Simulation summary

Au2SnSb2 (R-3m, no. 166), neutral Au monovacancy, supercell of 35 atoms by DFT-HSE06 -> N(E) within ~0.4 eV of EF 0.416 states/eV per atom
Co6AgCu (C2/m, no. 12), neutral Ag monovacancy, supercell of 32 atoms by DFT-r2SCAN -> N(E) within ~0.4 eV of EF 0.837 states/eV per atom, electron spin polarization in an energy window around EF -70.72 %, total spin moment per cell 45.53 μB, largest single-site spin moment (m_max) 1.991 μB
Ba3Ru2O7 (I4/mmm, no. 139), Cl replacing O (site 2 of 3), with 3.57% chlorine by r2SCAN+D3(BJ) -> N(E) within ~0.4 eV of EF 0.310 states/eV per atom, electron spin polarization in an energy window around EF -69.94 %, total spin moment per cell 16.05 μB, largest single-site spin moment (m_max) 1.353 μB
ZrTi3V2C6 (C2/m) by DFT (LDA) -> N(E) within ~0.4 eV of EF 0.361 states/eV per atom
ScBiS2 (C2/c, no. 15) by AM05 -> N(E) within ~0.4 eV of EF 0.141 states/eV per atom
CaRh6Ge3Sb (P-6m2, no. 187), In replacing Ge, 1/9 substitution by BEEF-vdW -> N(E) within ~0.4 eV of EF 0.426 states/eV per atom
Ba2Mg4InGa3 (P-4m2, no. 115), Tl replacing In, 1/4 substitution by DFT-r2SCAN -> N(E) within ~0.4 eV of EF 0.590 states/eV per atom
V8Zn (I4/mmm), neutral V vacancy (next to 12 V and 2 Zn), 27-atom cell by DFT-PBEsol -> N(E) within ~0.4 eV of EF 1.309 states/eV per atom
SrFe2P4 (I4/mmm, no. 139), neutral Sr monovacancy, supercell of 28 atoms by DFT (LDA) -> N(E) within ~0.4 eV of EF 0.574 states/eV per atom
A15 Cr3Rh (Pm-3n, no. 223) by mBEEF -> N(E) within ~0.4 eV of EF 1.368 states/eV per atom
ZrNbW2N4 (P-6m2), neutral W-on-Nb antisite, 32-atom cell by DFT-r2SCAN -> N(E) within ~0.4 eV of EF 0.301 states/eV per atom
Hf5TaC2 (P3m1, no. 156), N replacing C (next to 3 Hf and 3 Ta), with 25% nitrogen by r2SCAN+SOC -> N(E) within ~0.4 eV of EF 0.710 states/eV per atom
Y3GeTe2 (P-3m1, no. 164), neutral H interstitial, supercell of 24 atoms by WC -> N(E) within ~0.4 eV of EF 0.317 states/eV per atom
Sr2AuAl (R3m, no. 160), neutral Al-on-Au antisite, supercell of 52 atoms by r2SCAN+SOC -> N(E) within ~0.4 eV of EF 0.771 states/eV per atom
AgCuAl6 (Fm-3m), neutral Al vacancy, 32-atom cell by DFT-HSE06 -> N(E) within ~0.4 eV of EF 0.298 states/eV per atom
L10 NbIr, Pd replacing Nb, 1/16 substitution by DFT-HSE06 -> N(E) within ~0.4 eV of EF 0.542 states/eV per atom
beta-Cr2N (P-31m, no. 162), In replacing Cr, 1/18 substitution by OFR2 -> N(E) within ~0.4 eV of EF 1.043 states/eV per atom
Mg2RuIn (P63/mmc, no. 194) by DFT-r2SCAN -> N(E) within ~0.4 eV of EF 0.508 states/eV per atom
Fe3Pd5 (P4/mmm), Cu substituting for Fe (site 1 of 2), 8.33% Cu by DFT-r2SCAN -> N(E) within ~0.4 eV of EF 0.641 states/eV per atom, electron spin polarization in an energy window around EF -55.85 %, total spin moment per cell 41.41 μB, largest single-site spin moment (m_max) 3.362 μB
Ru3Ir (P63/mmc, no. 194) by DFT-r2SCAN -> N(E) within ~0.4 eV of EF 0.814 states/eV per atom
Heusler ZrRu2Sn, In replacing Sn, 1/8 substitution by OFR2 -> N(E) within ~0.4 eV of EF 0.281 states/eV per atom
Nb2GaB (P63/mmc, no. 194) by revTPSS -> N(E) within ~0.4 eV of EF 0.306 states/eV per atom
Ni8AgCu4Sn3 (Pmmm, no. 47), Ga replacing Ni (next to 2 Ag, 4 Cu, 4 Ni and 2 Sn), 1/16 substitution by DFT (LDA) -> N(E) within ~0.4 eV of EF 0.509 states/eV per atom
B20 NiSi (P213, no. 198) by DFT (LDA) -> N(E) within ~0.4 eV of EF 0.338 states/eV per atom